crystal  case  functional  remark  core-level Hf 4f7/2 binding-energy shift (relative to Hf bonded to 3 N and 5 C in gaseous HfCp(NMe2)3) [eV]
hydroxylated m-HfO2(001) slab with 7.6 bridge-bonded OH per nm² of surface  Hf atom (in C7H11HfN; bonded to N and 5 C, and to 3 O of the surface) of the adsorbed product of the step O-H* + O-Hf(C5H5)(NMe2)2* → (O)2Hf(C5H5)(NMe2)* + HNMe2 (earlier: HfCp(NMe2)3 binds at O-H and loses NMe2 as HNMe2), adsorbate coverage of 0.95 per nm²  HSE06 ΔSCF on r2SCAN+rVV10 geometries  not checked against measurements; the product may have lower forms; less sure for a transition metal in a compound  0.94